DFT results

* removal of one hydrogen atom from an isolated RuHF molecule to leave RuF: B2GP-PLYP-D3(BJ)//ωB97X-D3(BJ) (remark: not checked against measurements; a ground state's spin is unsure) bond strength (BDE, 0 K) 2.63 eV
* removal of one fluorine atom from an isolated NbFCl3 molecule to leave NbCl3: CCSD(T)//ωB97X-D3(BJ) (remark: not checked against measurements) bond strength (BDE, 0 K) 5.57 eV
* removal of one sulfur atom from an isolated MoSCl3 molecule to leave MoCl3: PBE0-D3(BJ)//ωB97X-D3(BJ) (remark: not checked against measurements) bond strength (BDE, 0 K) 3.96 eV
* gas-phase dissociation Ti(C5Me5)(OMe)3 → Ti(OMe)3 + C5Me5: ωB97M-V//ωB97X-D3(BJ) (remark: not checked against measurements) bond strength (BDE, 0 K) 2.85 eV
* the gas-phase dissociation TiCpH → TiCp + H: r2SCAN-D4//ωB97X-D3(BJ) (remark: not checked against measurements; a ground state's spin is unsure) bond strength (BDE, 0 K) 3.08 eV
* gas-phase dissociation AlCl3(SMe2) → AlCl2(SMe2) + Cl: ωB97M-V//ωB97X-D3(BJ) (remark: not checked against measurements) bond strength (BDE, 0 K) 5.35 eV
* FeF(CO)2(g) dissociating to FeF(CO)(g) and CO(g): r2SCAN-D4//ωB97X-D3(BJ) (remark: not checked against measurements; a ground state's spin is unsure) bond strength (BDE, 0 K) 1.04 eV
* removal of one fluorine atom from an isolated HfF4(NH3) molecule to leave HfF3(NH3): CCSD(T)//ωB97X-D3(BJ) (remark: not checked against measurements) bond strength (BDE, 0 K) 7.09 eV
* the gas-phase dissociation ZnCl(dmae) → ZnCl + dmae, dmae: 2-dimethylaminoethoxo: r2SCAN-D4//ωB97X-D3(BJ) (remark: not checked against measurements) bond strength (BDE, 0 K) 3.89 eV
* removal of one bromine atom from an isolated SeOBr molecule to leave SeO: PBE0-D3(BJ)//ωB97X-D3(BJ) (remark: not checked against measurements) bond strength (BDE, 0 K) 1.91 eV
* the gas-phase dissociation SiH2(OtBu) → SiH2 + OtBu: PBE0-D3(BJ)//ωB97X-D3(BJ) (remark: not checked against measurements) bond strength (BDE, 0 K) 3.80 eV
* gas-phase dissociation Ti(NMe2)3 → Ti(NMe2)2 + NMe2: PBE0-D3(BJ)//ωB97X-D3(BJ) (remark: not checked against measurements) bond strength (BDE, 0 K) 3.43 eV
* removal of one hydrogen atom from an isolated CF3CH2CHF2 molecule to leave CHF2CHCF3, parent molecule: 1,1,1,3,3-pentafluoropropane: CCSD(T)//ωB97X-D3(BJ) (remark: not checked against measurements) bond strength (BDE, 0 K) 4.47 eV
* gas-phase dissociation Se(OH)(OiPr) → Se(OiPr) + OH: B2GP-PLYP-D3(BJ)//ωB97X-D3(BJ) (remark: not checked against measurements) bond strength (BDE, 0 K) 2.78 eV
* Ru(O2CH)2(g) dissociating to Ru(O2CH)(g) and O2CH(g): B2GP-PLYP-D3(BJ)//ωB97X-D3(BJ) (remark: not checked against measurements) bond strength (BDE, 0 K) 4.58 eV
* the gas-phase dissociation 4-NCC6H4NH2 → C7H5N2 (SMILES N#Cc1ccc([NH])cc1) + H, parent molecule: 4-aminobenzonitrile: CCSD(T)//ωB97X-D3(BJ) (remark: not checked against measurements) bond strength (BDE, 0 K) 3.97 eV
* removal of one chlorine atom from an isolated AlH2Cl molecule to leave AlH2: CCSD(T)//ωB97X-D3(BJ) (remark: not checked against measurements) bond strength (BDE, 0 K) 5.14 eV
* the gas-phase dissociation nPrCOOH → CH3CH2CHC(O)OH + H, parent molecule: butyric acid: PBE0-D3(BJ)//ωB97X-D3(BJ) (remark: not checked against measurements) bond strength (BDE, 0 K) 3.78 eV
* gas-phase dissociation Ir(MeCp)(CO)2 → Ir(MeCp)(CO) + CO: PBE0-D3(BJ)//ωB97X-D3(BJ) (remark: not checked against measurements; a ground state's spin is unsure) bond strength (BDE, 0 K) 3.08 eV
* gas-phase dissociation ZnMe(NEtMe) → Zn(NEtMe) + CH3: CCSD(T)//ωB97X-D3(BJ) (remark: not checked against measurements) bond strength (BDE, 0 K) 3.34 eV
* gas-phase dissociation Rh(Me-amd)(C2H4)2 → Rh(C2H4)2 + Me-amd, Me-amd: N,N'-dimethylacetamidinato: PBE0-D3(BJ)//ωB97X-D3(BJ) (remark: not checked against measurements) bond strength (BDE, 0 K) 3.13 eV
* gas-phase dissociation NiCp(OH) → NiCp + OH: r2SCAN-D4//ωB97X-D3(BJ) (remark: not checked against measurements) bond strength (BDE, 0 K) 4.34 eV
* removal of one chlorine atom from an isolated InCl(NH2) molecule to leave In(NH2): r2SCAN-D4//ωB97X-D3(BJ) (remark: not checked against measurements) bond strength (BDE, 0 K) 2.47 eV
* removal of one oxygen atom from an isolated HNO3 molecule to leave HONO, parent molecule: nitric acid: B2GP-PLYP-D3(BJ)//ωB97X-D3(BJ) (remark: not checked against measurements) bond strength (BDE, 0 K) 3.11 eV